Calculated properties

orthorhombic GeS by r2SCAN+rVV10 → mean electron effective mass 0.34 m_e
Au2GeSe4V2 (No. 14) by r2SCAN+rVV10 → nearest neighbours (V–Se) 2.46 Å, nearest neighbours (Au–Ge) 2.59 Å